Si2Cl6 adsorbed at the fluorinated (10-10) face of wurtzite ZnO, 11.9 F per square nanometre, coverage 0.75 per nm², reacted: split into Si2Cl4 (on F and O) and 2 × Cl (on Zn), 2 Si-Cl bonds opened by ωB97M-V//r2SCAN+rVV10 (remark: not checked against measurements; the surface is metastable, as it has a lower form; other products may be lower) => energy of reactive adsorption from the gas phase, negative for exothermic adsorption -2.26 eV
ligand loss on Ru(0001) (Ru(acac)3* → Ru(acac)2* + acac*), acac: acetylacetonate by r2SCAN+rVV10//rev-vdW-DF2 (remark: the same calculation in rev-vdW-DF2 missed its lab check; DFT didn't follow the whole path) => transition-state energy relative to the gas-phase reactant -3.43 eV
dissociative electron ionisation of an isolated SOF4 molecule giving neutral SF4, O⁺ and 2 outgoing electrons by CCSD(T)//ωB97X-D3(BJ) (remark: not checked against measurements) => Eth (thermochemical, 0 K) 17.19 eV
the reaction CH3C(O)O* → CH2C(O)O* + H* on Ir(211) by rev-vdW-DF2 (remark: this method missed its lab check) => ETS − EIS, with the adsorbed reactant as initial state 1.41 eV
fourth intermediate in the aqueous cleavage of the Si-N bond of Si(NH2)3-N(SiH3)2 (a cluster model of silicon nitride) by HF with H3PO4, 3 further explicit waters, etchant at 1 mol/L, its parts already together, associative path; at this point: adduct by ωB97M-V/SMD//B3LYP-D4 => Wiberg bond index of the Si–N bond to the leaving group 0.46, intrinsic atomic orbital (IAO) charge on the Si center 1.77 e, IAO partial charge of the leaving nitrogen atom -1.10 e
the gas-phase reaction InH2Et → InHEt + H by r2SCAN-D4//PBE0-D3(BJ) (remark: not checked against measurements) => bond dissociation energy at 298 K (as an enthalpy) 285.0 kJ/mol
β-Si3N4(0001) (NH2: 6.0 nm⁻², NH: 6.0 nm⁻²), band of the twist of NH2 bonded to two Si (mixed with the Mo-N stretch of N bonded to Mo and Si; the higher in wavenumber of 2 such; one mode per cell) at the reacting site after the step N-MoF5* + N2H4 → N-MoF4(NHNH2)* + HF (earlier: MoF6 binds at N-H and loses F as HF; one surface proton had also moved), 1.5 nm² cell by r2SCAN+rVV10 (remark: such values missed their lab check in r2SCAN+rVV10; the product may have lower forms) => harmonic vibrational frequency 1126 cm⁻¹
bare AlN(10-10), C atom (bonded to 3 H and N; C-N 1.45 Å; one of 2 alike) of intact adsorbed SiH(NMe2)3, coverage 1.08 per nm² by PBEsol ΔSCF on r2SCAN+rVV10 geometries (remark: its lab check passed, but had no case like this; at best metastable, as a reacted form is lower) => binding energy Eb of the carbon 1s level with respect to the vacuum level of the surface without adsorbates (calibrated to one measured line) 292.33 eV
bare (110) face of NiAl, C atom (bonded to O and Co, and to Ni of the surface) of intact adsorbed Co(CO)3(NO), coverage 1.08 per nm² by r2SCAN+rVV10 => length of the C–O bond 1.17 angstrom, length of the C–Co bond 1.94 angstrom, C–Ni(surf) bond length 1.89 angstrom, vertical distance above the highest heavy atom of the adsorbate-free surface 1.9 angstrom
aqueous cleavage of the Si-C bond of SiF-CH2 at a corner of the cage Si4(CH2)6, whose other corners bear H (a cluster model of SiC) by OH⁻, 3 further explicit waters, etchant at 1 mol/L, associative path by B3LYP-D4/C-PCM (remark: this method missed its lab check) => Gibbs free energy increase at 25 °C between the two points that define the ωB97M-V barrier 133.8 kJ/mol
Al3V (space group I4/mmm), interstitial Al, D022 structure by DFT (PBEsol) (remark: not checked against measurements) => effective energy of formation of the defect at 300 °C, stoichiometric crystal 4.99 eV
C (space group #227), Be on a lattice site (BeC), in its lowest form at each charge by DFT (r2SCAN) => isotropic elastic dipole in charge state -2 with the Fermi level at the VBM (positive for lattice expansion) 11.5 eV
a free-standing (001) film of 8 cation layers cut from monoclinic (P21/c) ZrO2, in-plane lattice relaxed, with areas as cut, bare by HSE06 on r2SCAN+rVV10 geometries (remark: not checked against measurements; the k-mesh can miss a band edge) => VBM depth below the mean vacuum level of the two faces 8.45 eV, electron affinity averaged over both surfaces 3.14 eV, calculated band-gap energy (counting any surface states) 5.3 eV
indium zinc oxide (amorphous, 5 In per 1 Zn), O atom (bonded to 2 In and 1 Zn; to 3 In and 1 Zn without the defect; 3.63 Å from the defect) at an O vacancy (charge +2; the missing O was bonded to 1 In and 2 Zn; nearest metals In at 2.4 Å, Zn at 2.4 Å, Zn at 2.7 Å, In at 3.6 Å and In at 3.7 Å) by LAK on r2SCAN geometries (remark: such values missed their lab check; a learned potential made the glass) => ¹⁷O C_Q 4.17 MHz
the reaction AlH2* → AlH* + H* on W(110) by rev-vdW-DF2 => stretched Al-H bond length in the TS geometry (bond breaking) 2.13 angstrom, magnitude of the imaginary frequency at the transition state in the rigid-slab approximation 497 cm⁻¹, transition-state net Bader charge of the adsorbate 0.29 e, ZPE difference between transition state and initial state -0.06 eV
a-InGaZnO (In:Ga:Zn = 1:3:2), O atom (neighbours Ga at 1.83 Å (which has 4 O), Zn at 1.92 Å (4 O), Zn at 1.92 Å (4 O); 3.5 Å from the defect) at an O vacancy (charge 0; the missing O was bonded to 2 In and 1 Ga; nearest metals Ga at 1.6 Å, In at 1.7 Å, In at 2.2 Å, Zn at 2.7 Å and Ga at 2.7 Å) by r2SCAN with half a core hole (remark: such values missed their lab check; a learned potential made the glass) => defect-induced shift of the same atom's O K-edge onset 0.05 eV, ΔE_centroid (O K-edge XAS, relative to the same atom without the defect) 0.46 eV
alpha-Ga2O3, substitutional Sc impurity at the Ga site (ScGa) by DFT (r2SCAN) => Bader charge of the Sc atom in charge state 0 2.10 e
rearranged form of α-cristobalite SiO2(101) with NH2, recoil ejection of O from the surface, kick along the outward normal to the O atom, which has 2 O-Si bonds to the surface and lies 2.29 Å below the highest atom, 1.63 nm² cell at 0 K by r2SCAN molecular dynamics (remark: not checked against measurements) => threshold recoil energy 11.7 eV, threshold recoil energy divided by the unrelaxed removal energy 1.24
gas-phase dissociation CH3CF2 → CH2=CF2 + H, parent molecule: 1,1-difluoroethyl radical by ωB97M-V//ωB97X-D3(BJ) (remark: not checked against measurements) => dissociation energy at 0 K 1.65 eV
SF6 adsorbed on a clean amorphous InGaZnO4 surface, coverage 0.86 per nm², intact by ωB97M-V//r2SCAN+rVV10 (remark: not checked against measurements; one small patch, and a learned potential made the glass) => energy of adsorption, negative when adsorption is favorable -0.44 eV
amorphous ternary In-Ga-O oxide, In:Ga = 1:1 by atom count by DFT (r2SCAN) (remark: a learned potential made the glass; not checked against measurements) => mean m*e (electron effective mass) 0.237 m₀
a Si dangling bond (backed by three Si) near the interface of SiO2 on Si(001), 0.7 Å into the Si from interface 2, total charge +1, reaction: Si-H + H in a bond of the channel → bare Si + H2 by HISS + transition-state theory with a kT/h prefactor (remark: one path at one site in one model; an end point may not be fully relaxed; the reactants have a lower arrangement; the same calculation in HSE06 missed its lab check) => order of magnitude, log10(k/s⁻¹), of the forward rate with zero-point vibrational energy correction at 125 °C 3.7, order of magnitude, log10(k/s⁻¹), of the forward rate with zero-point vibrational energy correction at 400 °C 7.7
gallium zinc oxide (amorphous, 1 Ga per 1 Zn), O atom (neighbours Ga at 1.84 Å (which has 3 O), Zn at 1.92 Å (4 O), Zn at 1.95 Å (4 O); 3.33 Å from the defect) at an O vacancy holding one H (charge 0; as H on metal; the missing O was bonded to 2 Ga and 1 Zn; nearest metals Ga at 1.6 Å, Ga at 2.0 Å, Zn at 2.2 Å, Ga at 3.3 Å and Ga at 3.5 Å) by LAK on r2SCAN geometries (remark: a learned potential made the glass; it may ionize in a larger cell; this form is never the stable one in HSE06) => s contribution to the local spin moment in the PAW sphere 0.007 electrons, p spin population ρp inside the atom's PAW sphere 0.049 electrons
reaction Al(Me-amd)(CH3)2* → Al(CH3)2* + Me-amd* on Rh(111), Me-amd: N,N'-dimethylacetamidinate by r2SCAN+rVV10//rev-vdW-DF2 (remark: the same calculation in rev-vdW-DF2 missed its lab check; the slab's lower magnetic state isn't used) => ETS − EIS, with the adsorbed reactant as initial state 0.38 eV, transition-state energy relative to the gas-phase reactant -2.64 eV